When VPtSe2Te2 [P3m1] is calculated with TM, the net spin moment is 0.24 μB/atom.